DFT results

Mo(110) slab with a p(2×1) array of O adatoms in threefold-coordinated hollows (½ monolayer), C atom (bonded to H and 2 C; one of 5 alike) of intact adsorbed benzaldehyde, adsorbed at an areal density of 0.89/nm² by RPBE ΔSCF on r²SCAN+rVV10 geometries (remark: its lab check passed, but had no case like this) -> C 1s core-electron binding energy (CEBE) from E_F on a scale anchored to one measured line 283.90 eV
clean (-111)-oriented monoclinic ZrO2 surface, C atom (in C4F4; bonded to 2 F and C, and to O of the surface) of reacted hexafluorobutadiene (split into C4F4 (on O and Zr) and 2 × F (on Zr)), adsorbed at an areal density of 0.75/nm² by r²SCAN ΔSCF on r²SCAN+rVV10 geometries (remark: its lab check passed, but had no case like this; other products may be lower) -> C 1s core-electron binding energy (CEBE) from the adsorbate-free substrate's vacuum level on a scale anchored to one measured line 296.07 eV
gaseous 1-dimethylamino-2-propanol (Hdmap), C atom (bonded to H, O and 2 C), isolated molecule by PBEsol ΔSCF on r²SCAN+rVV10 geometries -> binding energy E_b of the carbon 1s level with respect to the vacuum level on a scale anchored to one measured peak 291.92 eV, C 1s XPS peak shift in binding energy, referenced to C with 4 bonded H neighbours in CH4 vapour 1.08 eV
α-cristobalite SiO2(101) with 4.9 Q³ silanols/nm², C atom (in a molecule with no bond to the surface; bonded to H and 2 C; one of 5 alike) of intact adsorbed SiPh(OMe)3, adsorbed at an areal density of 0.61/nm² by PBEsol ΔSCF on r²SCAN+rVV10 geometries (remark: its lab check passed, but had no case like this) -> C 1s core-electron binding energy (CEBE) from the adsorbate-free substrate's vacuum level on a scale anchored to one measured line 291.00 eV
unfunctionalized (10-10) face of ZnO in the wurtzite structure, C atom (in C2H6N; bonded to 3 H and N; one of 4 alike) of the adsorbed product of the step Hf(NMe2)3* → Hf(NMe2)2* + NMe2* (earlier: Hf(NMe2)4 dissociates at its bond to NMe2), adsorbed at an areal density of 0.75/nm² by PBEsol ΔSCF on r²SCAN+rVV10 geometries (remark: its lab check passed, but had no case like this; the product may have lower forms) -> C 1s core-electron binding energy (CEBE) from the adsorbate-free substrate's vacuum level on a scale anchored to one measured line 290.55 eV
gaseous triethoxoantimony (Sb(OEt)3), C atom (bonded to 3 H and C; one of 3 alike), gas phase, single molecule by HSE06 ΔSCF on r²SCAN+rVV10 geometries (remark: its lab check passed, but lacked some of these elements) -> binding energy E_b of the carbon 1s level with respect to the vacuum level on a scale anchored to one measured peak 290.44 eV, C 1s XPS peak shift in binding energy, referenced to C with 4 bonded H neighbours in CH4 vapour -0.40 eV
Cl-terminated Si(100)-(2×1) (one Cl per dimer atom), C atom (in C2H4O; bonded to 3 H and C) of reacted MeCHO (inserted into a surface Si-Si bond), adsorbed at an areal density of 0.85/nm² by HSE06 ΔSCF on r²SCAN+rVV10 geometries (remark: other products may be lower) -> C 1s core-electron binding energy (CEBE) from the adsorbate-free substrate's vacuum level on a scale anchored to one measured line 289.92 eV
(001)-oriented anatase TiO2 after surface hydroxylation (4.7 × 10¹⁴ terminal OH groups/cm²), C atom (in C2H6In; bonded to 3 H and In; one of 2 alike) of the adsorbed product of the step O-H* + InMe3 → O-InMe2* + CH4, adsorbed at an areal density of 0.78/nm² by HSE06 ΔSCF on r²SCAN+rVV10 geometries (remark: its lab check passed, but had no case like this; the real surface's full reconstruction is left out; the product may have lower forms) -> C 1s core-electron binding energy (CEBE) from the adsorbate-free substrate's vacuum level on a scale anchored to one measured line 288.90 eV
gaseous aminotrimethylsilane (SiMe3(NH2)), C atom (bonded to 3 H and Si; one of 3 alike), gas phase, single molecule by r²SCAN ΔSCF on r²SCAN+rVV10 geometries -> binding energy E_b of the carbon 1s level with respect to the vacuum level on a scale anchored to one measured peak 289.75 eV, C 1s XPS peak shift in binding energy, referenced to C with 4 bonded H neighbours in CH4 vapour -1.10 eV, initial-state component of the C 1s binding energy shift with respect to C coordinated by 4 H atoms in gaseous CH4 -0.29 eV, final-state term of ΔBE(C 1s) vs. gas-phase CH4 (reference C bonded to 4 H) -0.81 eV
OH-terminated m-HfO2(-111) (terminal OH: 2.3 nm⁻², bridging OH: 2.3 nm⁻²), C atom (in C8H8O2Ru; bonded to O and Ru; one of 2 alike) of the adsorbed product of the step Ru(chd)(CO)3 → Ru(chd)(CO)2* + CO (chd = 1,3-cyclohexadiene), adsorbed at an areal density of 0.76/nm² by r²SCAN ΔSCF on r²SCAN+rVV10 geometries (remark: its lab check passed, but had no case like this; the product may have lower forms) -> C 1s core-electron binding energy (CEBE) from the adsorbate-free substrate's vacuum level on a scale anchored to one measured line 291.91 eV
adsorbate-free CoSi2(111) cut to expose an intact Si-Co-Si sandwich layer, C atom (bonded to H and 2 C; one of 2 alike) of intact adsorbed thiophene, adsorbed at an areal density of 0.91/nm² by PBEsol ΔSCF on r²SCAN+rVV10 geometries (remark: its lab check passed, but had no case like this) -> C 1s core-electron binding energy (CEBE) from E_F on a scale anchored to one measured line 284.32 eV
bare TiN(100), C atom (bonded to 3 H and Al) of intact adsorbed AlMe2Cl, coverage 0.86 per nm² by RPBE ΔSCF on r²SCAN+rVV10 geometries (remark: its lab check passed, but had no case like this) -> C 1s core-electron binding energy (CEBE) from E_F on a scale anchored to one measured line 284.43 eV
uncovered (110) face of tungsten, C atom (in C6H5CoO; bonded to O and Co, and to 3 W of the surface) of reacted CoCp(CO)2 (split into C6H5CoO (on W) and CO (on W)), adsorbed at an areal density of 0.88/nm² by r²SCAN ΔSCF on r²SCAN+rVV10 geometries (remark: its lab check passed, but had no case like this; other products may be lower) -> C 1s core-electron binding energy (CEBE) from E_F on a scale anchored to one measured line 284.28 eV
uncovered (111) face of aluminum, C atom (in C8H10O2Ru; bonded to 3 C and Ru; one of 2 alike) of the adsorbed product of the step Ru(dmbd)(CO)3 → Ru(dmbd)(CO)2* + CO* (dmbd = 2,3-dimethylbutadiene), adsorbed at an areal density of 0.91/nm² by RPBE ΔSCF on r²SCAN+rVV10 geometries (remark: its lab check passed, but had no case like this; the product may have lower forms) -> C 1s core-electron binding energy (CEBE) from E_F on a scale anchored to one measured line 285.10 eV
uncovered (111) face of iridium, C atom (in C4CrO4; bonded to O and Cr; one of 3 alike) of reacted Cr(CO)6 (split into C4CrO4 (on Ir) and 2 × CO (on Ir)), adsorbed at an areal density of 0.98/nm² by RPBE ΔSCF on r²SCAN+rVV10 geometries (remark: its lab check passed, but had no case like this; other products may be lower) -> C 1s core-electron binding energy (CEBE) from E_F on a scale anchored to one measured line 285.16 eV
clean NiSi(010) surface (indexed in Pnma with b as the shortest axis), C atom (in C4H10AlO; bonded to 3 H and Al) of reacted AlMe2(OiPr) (split into C4H10AlO (on Ni and Si) and CH3 (on Si)), adsorbed at an areal density of 0.44/nm² by RPBE ΔSCF on r²SCAN+rVV10 geometries (remark: its lab check passed, but had no case like this; the thin slab distorts; the surface is metastable, as it has a lower form; other products may be lower) -> C 1s core-electron binding energy (CEBE) from E_F on a scale anchored to one measured line 283.41 eV